Simulation summary

Crystal; Space group; Case; Theory; Remark; Result
alpha-GaN; -; Mo_Ga center, charge +2, spin 1/2, about Cs symmetry, nucleus: N with 1 Mo at 1.91 Å and 3 Ga at 2.01 to 2.05 Å, 1.91 Å from the atom with the most spin, mean of 2 alike; r²SCAN on HSE06 geometries; in a test radical the isotropic part was over 25% off the all-electron value; "isotropic hyperfine parameter A_iso of ¹⁴N -0.44 MHz; ¹⁴N dipolar HFCC A_dip (A∥ = A_iso + 2A_dip) 2.03 MHz"
cubic OsSi; Pm-3m; unsupported 2.29-nm-thick nanosheet with (110) faces, made, 11-layer slab at 300 K, current in the [1-10] direction; r2SCAN; not checked against measurements; "Sharvin conductance per unit width with E_F shifted by -0.2 eV 15.6 G₀/nm; Sharvin conductance per unit width with E_F shifted by -0.1 eV 14.5 G₀/nm; Sharvin conductance per unit width with E_F shifted by +0.1 eV 10.7 G₀/nm; Sharvin conductance per unit width with E_F shifted by +0.2 eV 10.5 G₀/nm"